| Formula | Symmetry | System | Functional | Remark | Result |
|---|---|---|---|---|---|
| Ni2AsSe2 | P63/mmc | sheet, layer count 2 | PBEsol+DMFT | - | largest screened d-shell local moment in the paramagnetic phase 0.072 Bohr magnetons; largest unscreened (instantaneous) d-shell local moment 1.044 Bohr magnetons; mass enhancement m*/m 1.170 |
| InPt8Ca3 | R3m | Zn substitutional on In (ZnIn), on 1 of 4 sublattice sites | PBEsol | - | energy of substitution 0.59 eV |
| scheelite-type ZrSiO4 | - | Se substitutional on Si (SeSi), on 1 of 4 sublattice sites | GAM | doubtful: it includes the strain energy of another functional's geometry | energy of substitution 7.59 eV |
| CaAs2 | Pnma | Te substitutional on As (TeAs) (7-fold site), on 1 of 16 sublattice sites | r²SCAN-L | doubtful: it includes the strain energy of another functional's geometry | energy of substitution 0.49 eV |
| Sn3TaS7Se | P3m1 | neutral Se-on-S antisite defect (SeS) (site 7 of 7), 36-atom simulation cell, with respect to the elemental phases | r²SCAN+D3(BJ)-ATM | - | defect formation energy 0.31 eV |
| CuAg8 | R-3 | - | PBEsol | - | lowest zone-center optical phonon frequency (negative if imaginary) 64.83 cm^-1 |
| AlIn2NP2(010) slab | Imm2 | film thickness 9.8 Å | HISS | - | VBM depth below vacuum 5.12 eV |
| Ag4Zr | I4/m | - | HSE06 | doubtful: it includes the strain energy of another functional's geometry | enthalpy of formation -0.01 eV atom⁻¹ |
| Ga3In2ScN6 | Cm | neutral N vacancy (VN) (site 1 of 6), 36-atom simulation cell, with respect to the elemental phases | HSE06 | doubtful: it includes the strain energy of another functional's geometry | defect formation energy 2.59 eV |
| Sc2SiS | - | (11-20) film, ~7 Å thick ({110} of the parent cubic lattice), outermost Sc replaced by In | HSE06 | - | calculated band gap 0.00 eV |
| PtCu2 | - | (001) film, about 11 Å thick, with Ni for the outermost Cu | PBEsol | - | net magnetic moment μ 0.12 μB/atom |
| GaInTe(11-20) slab | P3m1 | film thickness 10.4 Å | r²SCAN | - | work function φ 3.97 eV |